the gas-phase silylation Mo(N(CH3)2)4 + SiH2Cl2 → Mo(N(CH3)2)3(SiHCl2) + HN(CH3)2 | ωB97X-D3(BJ) | Mo-Si distance (new bond in the first product) 2.44 Å | Mo-Si Mayer bond order (new bond in the first product) 1.04 | Hirshfeld charge on the Mo in the first product 0.51 e | H-N distance (new bond in the second product) 1.01 Å | H-N Mayer bond order (new bond in the second product) 0.98